* chalcopyrite copper indium disulfide in #122, substitutional Cr on the In site (Cr_In), 1 in every 8 substituted: r2SCAN+rVV10 net spin magnetisation per cell 3 μ_B, largest local spin magnetic moment μ_spin 3.176 μ_B
* RuGa2Al6 in #157, neutral Ga-on-Al antisite (Ga_Al) (13-fold site), 27-atom supercell, referenced to the pure elements: vdW-DF-cx (remark: doubtful: it includes the strain energy of another functional's geometry) E_f 0.08 eV
* Mg2Ga3AlO8 in C2/m, neutral O vacancy (next to 1 Al, 1 Ga and 2 Mg), 28-atom cell: HSE06 hybrid DFT theoretical largest energy gap near the Fermi level 2.888 eV, theoretical HOMO-LUMO energy gap ΔEHL 2.888 eV
* Hf2O in #58: MACE-MPA-0 (machine-learned potential) V/N 15.2 Å^3/atom
* Mo2Ir3Rh3 in #187, substitutional Fe on the Ir site (Fe_Ir), 1 in every 9 substituted: HSE06 hybrid DFT (remark: doubtful: it includes the strain energy of another functional's geometry) substitutional energy 0.53 eV
* PuGe3(111) in #221, t_film = 9.7 Å: SevenNet-0 (machine-learned potential) (remark: not the ground state) surface energy γ 0.64 J/m²
* Pb2CdS3 in #164, neutral Cd vacancy (V_Cd), 24-atom supercell, referenced to the pure elements: r2SCAN meta-GGA E_f 2.62 eV
* Hg5SeTe4 in I-4: PET-OMAD-S (machine-learned potential) incompressibility 41 GPa
* TaPt2Se4STe in #8: r2SCAN+D3(BJ) Se–neighbour distance averaged over the 3 closest atoms 2.562 Å, S–neighbour distance averaged over the 3 closest atoms 2.465 Å
* SrAgCu, film with its surfaces parallel to the (11-20) planes, around 11 angstroms thick, outermost silver swapped out for cadmium: BLYP WF 2.43 eV
* CoAgAl2(110) in #225, t_film = 4.2 Å: DFT (PBEsol) surface energy γ 1.30 J/m²
* AcOH in #216, substitutional S on the O site (S_O), 1 in every 8 substituted: r2SCAN meta-GGA unit-cell edge length a 6.005 Å, average distance from the dopant site to its 4 nearest neighbors 2.767 Å, relative variation of the volume per atom 5.399 %